DFT results

| Formula | System | Method | Remark | Result |
|---|---|---|---|---|
| missing O atom near the interface of amorphous SiO₂ with amorphous InGaZnO₄, atomistic model 2 | 2.1 Å into the amorphous InGaZnO4 from interface 2, total charge +1, reaction: H in the O vacancy → the vacancy + H on a nearby anion | hybrid DFT (HSE06) | one path at one site in one model; an end point may not be fully relaxed; may include a change elsewhere in the stack; the path dips below its start; the reactants have a lower arrangement; not checked against measurements | forward barrier 0.95 eV |
| reaction HfF₄(g) + e⁻ → HfF₃⁺(g) + F(g) + 2e⁻ | - | PBE0-D3(BJ)//ωB97X-D3(BJ) | not checked against measurements | thermochemical threshold energy at 0 K 14.81 eV |